DFT results

Compound & Case & Functional & Remark & Quadrupole interaction constant C_Q of the ⁷¹Ga nucleus [MHz] \\
\hline
low-density non-crystalline InGaZnO$_{4}$ (mass density 4.75 g/cm³) & Ga atom (bonded to 4 O; 3.61 Å from the defect) at interstitial H (charge -1; as H on metal; nearest metals In at 1.8 Å, Ga at 2.8 Å, In at 3.1 Å, In at 3.1 Å and Zn at 3.2 Å) & HSE06 on r²SCAN geometries & such values missed their lab check; a learned potential made the glass; usually not the lowest form at this charge & 4.5 \\